DFT results

SOGGA run on HfPtSe6Sn [R3, rhombohedral] finished: calculated E_gap = 0.6 eV
HSE12s run on Ca3In2Mg2(1 0 0) surface [Immm, orthorhombic], slab thickness = 9.3 Å finished: calculated E_gap = 0.0 eV